Ti₅Si₃ [P6₃/mcm], Mn₅Si₃-type phase, stretched in the [0001] direction under uniaxial stress conditions
functional: r2SCAN
remark: run without spin, though a magnetic state lies lower at the highest stress
lowest vibrational frequency of a small supercell strained 5% in tension (rigid translations removed, imaginary shown as negative): 2.43 THz
lowest vibrational frequency of a small supercell strained 7.5% in tension (rigid translations removed, imaginary shown as negative): 1.93 THz

AlNi [Pm-3m], uniaxial tension along [100] superimposed on a constant hydrostatic pressure of 8 GPa, other stress components relaxed, stress and strain relative to the hydrostatic state
functional: r2SCAN
remark: past the first instability in r2SCAN
lowest vibrational frequency of a small supercell strained 37.5% in tension (rigid translations removed, imaginary shown as negative): 2.28 THz

Ru [Fm-3m], under (110)[1-10] shear, all other stress components relaxed
functional: r2SCAN
remark: past the first instability in r2SCAN
lowest phonon frequency at 14% shear strain (small-supercell wavevectors, translational modes excluded, negative if imaginary): -2.62 THz
lowest phonon frequency at 24.5% shear strain (small-supercell wavevectors, translational modes excluded, negative if imaginary): -5.62 THz

Mo3Si [Pm-3n], Cr3Si-type structure, in shear on (011) along [100], other stresses relaxed
functional: r2SCAN
lowest phonon frequency at 17.5% shear strain (small-supercell wavevectors, translational modes excluded, negative if imaginary): 3.31 THz
lowest phonon frequency at 24.5% shear strain (small-supercell wavevectors, translational modes excluded, negative if imaginary): 1.84 THz

P [Cmce], orthorhombic black phosphorus, a < c < b setting, relaxed uniaxial [001] tension
functional: r2SCAN+rVV10
lowest vibrational frequency of a small supercell strained 25% in tension (rigid translations removed, imaginary shown as negative): -0.46 THz

GeTe [R3m], polar rhombohedral structure, in uniaxial strain normal to (11-20), lateral lattice held
functional: r2SCAN
lowest vibrational frequency of a small supercell strained 3% in tension (rigid translations removed, imaginary shown as negative): 1.51 THz

CdTe [F-43m], compression ∥ [111], all other σij = 0
functional: r2SCAN
remark: past the first instability in r2SCAN
min. phonon freq. (26% compressive strain, small-supercell q-points, excl. Γ acoustic modes, imaginary if < 0): -0.21 THz

AlCo [Pm-3m], isotropic in-plane tensile strain, (111) orientation, out-of-plane lattice spacing optimized
functional: r2SCAN
remark: run without spin, though a magnetic state lies lower at the highest stress
lowest normal-mode frequency of a small supercell at biaxial strain ε = 16% (centre-of-mass translations omitted, negative for an unstable mode): 1.81 THz